Computed values

Calculations on a neutral F interstitial in MnO2 (space group Fd-3m) (24-atom cell) with r2SCANh (remark: not the ground state) yield a calculated largest spacing between adjacent energy levels near the Fermi level of 1.847 eV, a calculated E$_{LUMO}$ − E$_{HOMO}$ of 1.847 eV, a cell spin magnetic moment of 25 μB and a largest local magnetic moment (spin contribution) of 2.798 μB. As measured, undoped MnO2 (pyrolusite, P42/mnm) has a band gap of 0.25 eV. Calculations on Sc$_6$ReO$_{12}$ (space group R$\bar{3}$, rhombohedral) with SevenNet-0 (machine-learned potential) yield a volume per atom of 11.6 Å³ per atom. Calculations on the point defect In$_\text{Ti}$ in 1T-titanium ditelluride (1/9 substitution) with vdW-DF-cx (remark: doubtful: it includes the strain energy of another functional's geometry) yield a ΔE$_{sub}$ of 2.42 eV. With r2SCAN, we obtain for the (1 1 0) surface plane of SrCaGe (space group F$\bar{4}$3m, cubic) (7.8 Å slab) an average nearest-neighbor distance ⟨d$_{NN}$⟩ of 3.114 angstrom, a slab thickness d between the centres of the outermost atoms of 5.452 angstrom and a minimum interatomic distance of 3.038 angstrom. With PBEsol, we obtain for the (1 0 0) surface plane of ordered Ge$_{0.8}$Si$_{0.2}$ (space group C2/m, monoclinic) (11.5 Å slab, dangling bonds saturated with H) a valence band maximum below the vacuum level of 4.56 eV. Calculations on BaBi2O4 (space group C2/m) with r2SCAN+D3(BJ) yield a volume per atom of 19.0 Å³ per atom. With HSE06, we obtain for the neutral point defect Ag$_\text{Cu}$ in AgCuGa (space group P$\bar{6}$m2, hexagonal) (36 atoms/cell) (remark: doubtful) a density of states N(E) averaged over approximately E$_F$ ± 0.4 eV of 0.245 states/eV per atom. Calculations on a (101) film of Nb$_2$Cu (~8 Å thick) with MGGAC yield a work function φ of 4.22 eV. With r2SCAN, we obtain for the (1 0 0) surface plane of Y$_2$ScIn$_2$ (space group P4/mbm, tetragonal) (15.6 Å slab) a work function φ of 3.39 eV. Calculations on the (0 0 1) surface plane of Pd$_6$Au$_2$Ag (space group C2/m, monoclinic) (7.9 Å slab) with r2SCAN yield a density of states N(E) averaged over approximately E$_F$ ± 0.2 eV of 1.120 states/eV per atom. Calculations on the (1 1 0) surface plane of V$_3$Rh$_7$ (space group C2/m, monoclinic) (14.5 Å slab) with vdW-DF3-opt2 yield a work function φ of 4.93 eV. With HSE06, we obtain for ordered Cd$_{0.125}$Hg$_{0.875}$Te (space group Cm, monoclinic) a calculated E$_{LUMO}$ − E$_{HOMO}$ of 0.000 eV.